Task: estimate the TM result for TiSiO4 (P-421m).
Answer: hole mass (harmonic mean over directions) 1.833 m_e

Task: estimate the DFT (r2SCAN) result for the Pd_Pt defect (4-fold site) in Sr2Pt3AgSn4 (P-4m2) (1 in 12).
Answer: lattice constant a 4.688 Å, lattice constant c 10.74 Å, mean distance from the doped site to its 4 nearest neighbours 2.752 Å and change in volume per atom 0.116 %

Q: What does optB88-vdW give for a V3Rh2Pt(110) slab (P4/mmm) (7.6 Å film) (remark: doubtful: it includes the strain energy of another functional's geometry)?
A: The surface energy is 2.78 J/m2.

Task: estimate the DFT (LDA) result for Mo4Ge3Si5 (P4mm).
Answer: density of states within about 0.4 eV of the Fermi level 0.172 states/eV per atom

Q: What does LAK give for dimolybdenum carbide (I4/mcm)?
A: The density of states within about 0.4 eV of the Fermi level is 0.547 states/eV per atom.

Task: estimate the hybrid DFT (HSE06) result for a ScRu2CoGa4(11-20) slab (R-3m) (4.2 Å film).
Answer: work function 3.82 eV

Task: estimate the BLYP result for the Br_S defect (next to 4 Ba and 2 La) in Ba5La3S8 (R-3m) (1 in 16).
Answer: density of states within about 0.4 eV of the Fermi level 0.418 states/eV per atom

Task: estimate the DFT (r2SCAN) result for an ordered RuGe0.25Si0.75(110) slab (P4/mmm) (10.4 Å film).
Answer: density of states within about 0.2 eV of the Fermi level 0.333 states/eV per atom

Q: What does DFT (LDA) give for a sheet of Ge3S2I2 (C2/m) (2 layers)?
A: The electron affinity is 4.34 eV.

Task: estimate the PET-OMat-S (machine-learned potential) result for the Pb_Ta defect in A15 Ta3Sn (1 in 24).
Answer: substitution energy 1.91 eV

Q: What does DFT-PBEsol give for BiSb3V4O16 (P2) (remark: doubtful: two programs disagree under PBEsol)?
A: The hole mass (harmonic mean over directions) is 2.088 m_e.

Q: What does hybrid DFT (HSE06) give for the Rh_Sb^{0} defect (site 2 of 3) in Sr2Rh3AgSb4 (P-4m2) (30-atom cell, from the pure elements) (remark: doubtful: it includes the strain energy of another functional's geometry)?
A: The defect formation energy is 1.70 eV.

Q: What does r2SCAN+D3(BJ) give for the V_Mg^{0} defect in MgZr3C2 (P6_3/mmc) (36-atom cell, from the pure elements)?
A: The defect formation energy is 2.00 eV.

Q: What does hybrid DFT (HSE06) give for a NbMo5(010) slab (C2/m) (8.9 Å film) (remark: doubtful: it includes the strain energy of another functional's geometry)?
A: The surface energy is 3.13 J/m2.

Task: estimate the BEEF-vdW result for a 2D sheet of vanadium oxytrifluoride.
Answer: ionization energy 10.21 eV

Q: What does DFT (r2SCAN) give for a slab cut parallel to the (100) plane of Sc2Au2Zn3 (about 9 Å thick (on the ordered crystal's own axes), with Cu for the outermost Au)?
A: The work function is 3.62 eV.

Task: estimate the DFT-PBEsol result for Al substituting for Zn in Ba3Au2Zn2P4 (P-3m1) (1 in 8).
Answer: density of states within about 0.4 eV of the Fermi level 0.252 states/eV per atom

Task: estimate the DFT-PBEsol result for Co2Pt2NiAl (P4mm).
Answer: elastic constant C13 190.5 GPa, elastic constant C33 254.9 GPa, elastic constant C44 149.7 GPa, largest spin moment on one atom 1.874 μB, Poisson's ratio (Hill average) 0.301 and longitudinal speed of sound in a polycrystal 5.214 km/s

Task: estimate the hybrid DFT (HSE06) result for Zn2NI (Pnma).
Answer: volume 20.1 Å³/atom

Task: estimate the MACE-MPA-0 (machine-learned potential) result for a Rh3Pd(100) slab (I4/mmm) (5.7 Å film).
Answer: surface energy 2.03 J/m2

Q: What does GAM give for a ZrTiSn(100) slab (I4/mmm) (7.9 Å film) (remark: doubtful)?
A: The net moment is 0.35 μB/atom.

Q: What does DFT (r2SCAN) give for LaRhSn (P-62m)?
A: The volume is 23.0 Å³/atom.

Task: estimate the DFT (r2SCAN) result for the V_Sb^{0} defect (site 1 of 2) in ordered InP0.5Sb0.5 (P1) (36-atom cell, from the pure elements).
Answer: defect formation energy 2.63 eV

Task: estimate the hybrid DFT (HSE06) result for a Fe4Pt2Pd3(100) slab (C2/m) (4.0 Å film).
Answer: net moment 1.77 μB/atom